Simulation summary

| Crystal | Symmetry | Functional | Reflectivity for light of wavelength 450 nm [%] | Reflectivity for light of wavelength 550 nm [%] | Reflectivity for light of wavelength 633 nm [%] | Reflectivity for light of wavelength 650 nm [%] |
|---|---|---|---|---|---|---|
| Ca<sub>2</sub>Ag<sub>4</sub>InSn<sub>3</sub> intermetallic | P-4m2 | r²SCAN | 48 | 48 | 59 | 61 |